DFT results

* (1 0 3) orthorhombic YMoFe$_{11}$ surface (#44): r2SCAN surface energy 2.32 J/m2
* Zr2FeCo3 (R-3m), (11-23) surface: r2SCAN work function 4.07 eV
* Ra8Sb4O17 (Cm): r2SCAN net moment 0.00 μB/atom
* rhombohedral Cu$_3$Mn$_3$S$_8$ (#166): r2SCAN shear modulus 35 GPa, Young's modulus 91 GPa